Compound	System	Theory	Remark	Result
gaseous Hf(EtCp)(NMe2)	name: (dimethylamido)(ethylcyclopentadienyl)hafnium	ωB97X-D3(BJ)	-	shortest center-to-ligand Hf-C distance 2.505 Å; largest Hf–C separation between centre and ligand 2.567 Å; hafnium–nitrogen distance 2.040 Å; EtCp-Hf-N angle 171 degrees
gaseous HfCp(OMe)3⁺	doublet, cation of: (cyclopentadienyl)trimethoxohafnium	ωB97X-D3(BJ)	-	shortest center-to-ligand Hf-C distance 2.636 Å; largest Hf–C separation between centre and ligand 2.702 Å; shortest center-to-ligand Hf-O distance 1.896 Å; largest Hf–O separation between centre and ligand 1.909 Å; smallest Cp–Hf–O bond angle 99 deg; max ∠(Cp–Hf–O) 114 deg
gaseous HfCp(OiPr)3	-	PBE0-D3(BJ)	-	shortest Hf-C bond in the coordination sphere of the central atom 2.510 Å; d$_{max}$(Hf-C), center to ligand 2.525 Å; Hf-O bond distance, center to ligand 1.927 Å; IAO net atomic charge on the central hafnium atom 1.48 e; QTAIM charge on the central Hf 2.55 e
gaseous HfCp2F2⁻	doublet, anion of: bis(cyclopentadienyl)difluorohafnium	ωB97X-D3(BJ)	more diffuse functions might bind the anion more; the ion is at best metastable	shortest center-to-ligand Hf-C distance 2.445 Å; largest Hf–C separation between centre and ligand 2.538 Å; central atom–ligand distance d(Hf–F) 2.039 Å; Cg–Hf–Cg angle (Cg = Cp ring centroid) 134 deg; Cp–Hf–F bond angle 107 deg; angle F-Hf-F 85 deg
gaseous HfCp2(OMe)2	-	PBE0-D3(BJ)	-	shortest Hf-C bond in the coordination sphere of the central atom 2.526 Å; d$_{max}$(Hf-C), center to ligand 2.547 Å; Hf-O bond distance, center to ligand 1.953 Å; IAO net atomic charge on the central hafnium atom 1.44 e; QTAIM charge on the central Hf 2.43 e
gaseous Hf(MeCp)Me	name: methyl(methylcyclopentadienyl)hafnium	ωB97X-D3(BJ)	-	shortest center-to-ligand Hf-C distance 2.227 Å; largest Hf–C separation between centre and ligand 2.550 Å; C-Hf-MeCp angle 179 degrees
gaseous Hf(CH2SiMe3)Cl3⁺	doublet, rearranged, cation of: trichloro(trimethylsilylmethyl)hafnium	ωB97X-D3(BJ)	-	Hf-C distance (min.) 2.598 Å; Hf-Cl distance (min.) 2.293 Å
gaseous Hf(EtCp)(NMe2)2	name: bis(dimethylamido)(ethylcyclopentadienyl)hafnium	ωB97X-D3(BJ)	-	shortest center-to-ligand Hf-C distance 2.466 Å; largest Hf–C separation between centre and ligand 2.532 Å; shortest center-to-ligand Hf-N distance 2.047 Å; largest Hf–N separation between centre and ligand 2.062 Å; smallest EtCp-Hf-N angle 116 degrees; largest EtCp-Hf-N angle 128 degrees
gaseous HfCp(NMe2)	name: (cyclopentadienyl)(dimethylamido)hafnium	ωB97X-D3(BJ)	-	shortest center-to-ligand Hf-C distance 2.531 Å; largest Hf–C separation between centre and ligand 2.563 Å; hafnium–nitrogen distance 2.039 Å; Cp–Hf–N bond angle 178 deg
gaseous HfCpMe2⁻	singlet, anion of: (cyclopentadienyl)dimethylhafnium	ωB97X-D3(BJ)	-	shortest center-to-ligand Hf-C distance 2.275 Å; largest Hf–C separation between centre and ligand 2.591 Å; angle C-Hf-C 122 deg; narrowest C-Hf-Cp angle 114 deg; widest angle at hafnium between carbon and a cyclopentadienyl ring centroid 124 deg